Task: estimate the r2SCAN on HSE06 geometries result for Pt on Si's site in 3C-SiC in F-43m (3C polytype, charge 0, spin 1, about Cs symmetry, nucleus: C with 3 Si at 1.84 to 1.88 Å and 1 Pt at 2.04 Å, 2.04 Å from the atom with the most spin, mean of 2 alike) (remark: the ground state is unsure; in a test radical the isotropic part was over 25% off the all-electron value).
Answer: ¹³C Fermi contact term a 13.9 MHz and dipolar ¹³C hyperfine coupling constant T (A∥ = a_iso + 2T) 7.75 MHz

Q: What does r2SCAN on HSE06 geometries give for a complex of oxygen on a lattice site and magnesium on a lattice site in diamond (C) (charge -1, spin 1/2, about Cs symmetry, nucleus: C with 4 C at 1.53 to 1.54 Å, 3.7 Å from the atom with the most spin, mean of 2 alike) (remark: in a test radical the isotropic part was over 25% off the all-electron value)?
A: The ¹³C Fermi contact term a is 13.3 MHz and the dipolar ¹³C hyperfine coupling constant T (A∥ = a_iso + 2T) is 1.54 MHz.